Calculated properties

According to DFT-HSE06, Ga on As's site next to interstitial Li in zinc-blende GaAs (space group F-43m) (in its lowest form at each charge) (remark: the spin is unsure; it may have changed its form) has a transition level above the valence band top at -2% biaxial strain in the (001) plane in the most favourable orientation (+1/0) of 0.106 eV.

According to DFT-HSE06, Sn_Si–Pt_Si in silicon (in its lowest form at each charge) (remark: the spin is unsure; a charge isn't stable at this strain) has a transition level above the valence band top at -2% biaxial strain in the (001) plane in the most favourable orientation (0/-1) of 1.006 eV.